Benchmark for CeSCl (Pbca)

Density: experiment: 4.33 g/cm³ (orthorhombic, α-CeSI type, X-ray density, X-ray powder diffraction) | calculated: HSE06+D3 4.41 g/cm³; r2SCAN+rVV10 4.29 g/cm³